Calculated properties

r²SCAN+rVV10 run on HCl-covered GaAs(110) (8.9 HCl/nm², initially bare), 1.35 nm² cell (remark: a rebuilt layer, which a real surface needn't reach; from a provisional projection) finished: mean Cl-Ga ICOHP for added Cl bonded to 1 Ga = -6.54 eV, average covalent bond order ICOBI between Cl and Ga for newly added Cl bonded to 1 Ga = 0.87